Simulation summary

| formula | symmetry | theory | result |
|---|---|---|---|
| Co4Sb3As | Pmm2 | r2SCAN meta-GGA | electron occupation of the 4s subshell per arsenic atom 1.7; arsenic 4s band centre (filled states only, Fermi level at zero) -11.58 eV; electron occupation of the 4p subshell per arsenic atom 3.6; arsenic 4p band centre (filled states only, Fermi level at zero) -4.04 eV |
| RbMnTiCl6 | C2/c | r2SCAN+U+rVV10 | electron occupation of the 3p subshell per chlorine atom 5.6; occupied Cl 3p band centre relative to the VBM -3.12 eV |
| ZrCrCo4 | F-43m | r2SCAN meta-GGA | electron occupation of the 4d subshell per zirconium atom 3.3; zirconium 4d band centre (filled states only, Fermi level at zero) -2.53 eV; electron occupation of the 3d subshell per chromium atom 5.0; chromium 3d band centre (filled states only, Fermi level at zero) -1.55 eV; electron occupation of the 3d subshell per cobalt atom 7.7; cobalt 3d band centre (filled states only, Fermi level at zero) -2.73 eV |
| Sc2ZnIn2 | Amm2 | r2SCAN meta-GGA | electron occupation of the 3d subshell per scandium atom 1.9; scandium 3d band centre (filled states only, Fermi level at zero) -1.42 eV; electron occupation of the 3d subshell per zinc atom 9.9; zinc 3d band centre (filled states only, Fermi level at zero) -7.44 eV; electron occupation of the 5s subshell per indium atom 1.2; indium 5s band centre (filled states only, Fermi level at zero) -6.00 eV |
| Ti5Rh4Ir | P4/mmm | r2SCAN meta-GGA | electron occupation of the 3d subshell per titanium atom 2.8; titanium 3d band centre (filled states only, Fermi level at zero) -2.64 eV; electron occupation of the 4d subshell per rhodium atom 8.3; rhodium 4d band centre (filled states only, Fermi level at zero) -3.41 eV; electron occupation of the 5d subshell per iridium atom 7.9; iridium 5d band centre (filled states only, Fermi level at zero) -3.85 eV |
| ZnC4N2H4I2 | P21/m | r2SCAN+rVV10 | electron occupation of the 3d subshell per zinc atom 10; occupied Zn 3d band centre relative to the VBM -5.78 eV; electron occupation of the 2p subshell per carbon atom 2.4; occupied C 2p band centre relative to the VBM -5.75 eV; electron occupation of the 2p subshell per nitrogen atom 3.2; occupied N 2p band centre relative to the VBM -5.27 eV |
| GdPtSn | Pnma | r2SCAN meta-GGA | electron occupation of the 5d subshell per gadolinium atom 2.1; gadolinium 5d band centre (filled states only, Fermi level at zero) -2.62 eV; electron occupation of the 4f subshell per gadolinium atom 7.1; gadolinium 4f band centre (filled states only, Fermi level at zero) -5.54 eV; electron occupation of the 5d subshell per platinum atom 9.0; platinum 5d band centre (filled states only, Fermi level at zero) -3.54 eV |
| Mg2RhAl4Ge2 | I4/mmm | r2SCAN meta-GGA | electron occupation of the 4p subshell per germanium atom 3.7; germanium 4p band centre (filled states only, Fermi level at zero) -3.37 eV |
| Na3PaU2N6 | C2/m | r2SCAN meta-GGA | electron occupation of the 6d subshell per protactinium atom 1.9; occupied Pa 6d band centre relative to the VBM -3.52 eV; electron occupation of the 5f subshell per protactinium atom 1.5; occupied Pa 5f band centre relative to the VBM -2.29 eV; electron occupation of the 6d subshell per uranium atom 1.8; occupied U 6d band centre relative to the VBM -3.51 eV |
| Ca3Ag7Zn4 | C2/m | r2SCAN meta-GGA | electron occupation of the 4d subshell per silver atom 9.9; silver 4d band centre (filled states only, Fermi level at zero) -5.09 eV; electron occupation of the 3d subshell per zinc atom 10; zinc 3d band centre (filled states only, Fermi level at zero) -7.55 eV |
| UO2(O2)·4H2O | C2/c | r2SCAN+rVV10 | electron occupation of the 1s subshell per hydrogen atom 0.4; occupied H 1s band centre relative to the VBM -6.93 eV |
| YMnAl | Pnma | r2SCAN meta-GGA | electron occupation of the 4d subshell per yttrium atom 2.1; yttrium 4d band centre (filled states only, Fermi level at zero) -1.80 eV; electron occupation of the 3d subshell per manganese atom 5.5; manganese 3d band centre (filled states only, Fermi level at zero) -3.32 eV; electron occupation of the 3p subshell per aluminum atom 2.8; aluminum 3p band centre (filled states only, Fermi level at zero) -1.89 eV |
| CaYAu4Zn2 | P4/mmm | r2SCAN meta-GGA | electron occupation of the 4d subshell per yttrium atom 2.5; yttrium 4d band centre (filled states only, Fermi level at zero) -3.07 eV; electron occupation of the 5d subshell per gold atom 9.7; gold 5d band centre (filled states only, Fermi level at zero) -4.75 eV; electron occupation of the 3d subshell per zinc atom 10; zinc 3d band centre (filled states only, Fermi level at zero) -7.45 eV |
| KRe4O8F13 | C2 | r2SCAN+rVV10 | electron occupation of the 3p subshell per potassium atom 6.0; occupied K 3p band centre relative to the VBM -9.41 eV; electron occupation of the 5d subshell per rhenium atom 3.7; occupied Re 5d band centre relative to the VBM -4.65 eV; electron occupation of the 2p subshell per oxygen atom 4.4; occupied O 2p band centre relative to the VBM -2.01 eV |
| Cd3Ga2Te6 | C2 | r2SCAN+rVV10 | electron occupation of the 4d subshell per cadmium atom 10; occupied Cd 4d band centre relative to the VBM -8.49 eV; electron occupation of the 4s subshell per gallium atom 1.1; occupied Ga 4s band centre relative to the VBM -7.03 eV; electron occupation of the 4p subshell per gallium atom 1.9; electron occupation of the 5s subshell per tellurium atom 1.8 |
| La4AuAl12 | Im-3m | r2SCAN meta-GGA | electron occupation of the 5d subshell per lanthanum atom 2.7; lanthanum 5d band centre (filled states only, Fermi level at zero) -2.37 eV; electron occupation of the 4f subshell per lanthanum atom 0.1; lanthanum 4f band centre (filled states only, Fermi level at zero) -1.44 eV; electron occupation of the 5d subshell per gold atom 9.5; gold 5d band centre (filled states only, Fermi level at zero) -5.55 eV |
| Ag3InF6 | P21/c | r2SCAN meta-GGA | electron occupation of the 2p subshell per fluorine atom 5.6; occupied F 2p band centre relative to the VBM -3.88 eV |
| Y3IrSn3 | C2/m | r2SCAN meta-GGA | electron occupation of the 5p subshell per tin atom 2.9; tin 5p band centre (filled states only, Fermi level at zero) -2.73 eV |
| Sc6Co5Zn | Immm | r2SCAN meta-GGA | electron occupation of the 3d subshell per scandium atom 2.0; scandium 3d band centre (filled states only, Fermi level at zero) -1.73 eV; electron occupation of the 3d subshell per cobalt atom 7.9; cobalt 3d band centre (filled states only, Fermi level at zero) -1.86 eV; electron occupation of the 3d subshell per zinc atom 9.9; zinc 3d band centre (filled states only, Fermi level at zero) -7.34 eV |
| LaWN3 | P4mm | r2SCAN meta-GGA | electron occupation of the 5d subshell per lanthanum atom 1.2; lanthanum 5d band centre (filled states only, Fermi level at zero) -3.40 eV; electron occupation of the 4f subshell per lanthanum atom 0.2; lanthanum 4f band centre (filled states only, Fermi level at zero) -2.13 eV; electron occupation of the 5d subshell per tungsten atom 3.4; tungsten 5d band centre (filled states only, Fermi level at zero) -4.60 eV |
| AgNb2Se4 | P3m1 | r2SCAN+rVV10 | electron occupation of the 4d subshell per silver atom 9.8; silver 4d band centre (filled states only, Fermi level at zero) -4.51 eV; electron occupation of the 4d subshell per niobium atom 4.2; niobium 4d band centre (filled states only, Fermi level at zero) -2.63 eV; electron occupation of the 4p subshell per selenium atom 4.4; selenium 4p band centre (filled states only, Fermi level at zero) -3.38 eV |
| Cs2Cu(CO3)2 | Fdd2 | r2SCAN+U | electron occupation of the 5p subshell per cesium atom 6.0; occupied Cs 5p band centre relative to the VBM -6.72 eV; electron occupation of the 3d subshell per copper atom 9.2; occupied Cu 3d band centre relative to the VBM -3.50 eV; electron occupation of the 2p subshell per carbon atom 1.4; occupied C 2p band centre relative to the VBM -6.03 eV |
| Nb2Fe3Sn | P63/mmc | r2SCAN meta-GGA | electron occupation of the 4d subshell per niobium atom 4.4; niobium 4d band centre (filled states only, Fermi level at zero) -2.03 eV; electron occupation of the 3d subshell per iron atom 6.7; iron 3d band centre (filled states only, Fermi level at zero) -2.69 eV; electron occupation of the 5s subshell per tin atom 1.3; tin 5s band centre (filled states only, Fermi level at zero) -8.79 eV |
| Y2Pd4CuGa3 | P-4m2 | r2SCAN meta-GGA | electron occupation of the 4s subshell per gallium atom 1.2; gallium 4s band centre (filled states only, Fermi level at zero) -6.85 eV; electron occupation of the 4p subshell per gallium atom 2.3; gallium 4p band centre (filled states only, Fermi level at zero) -3.07 eV |